Calculated properties

compound, case, method, remark, "mean relative energy of all O-site configurations, each locally relaxed only, vs. the lowest-energy structure found, charge +2 [eV]", "site-to-site standard deviation of the energy across all O sites, charge state +2, local relaxation only [eV]"
an O vacancy in amorphous In-Ga-Zn oxide (In:Ga:Zn = 2:3:1), 174-atom sample no. 5, r2SCAN, a learned potential made the glass; not checked against measurements, 1.79, 0.89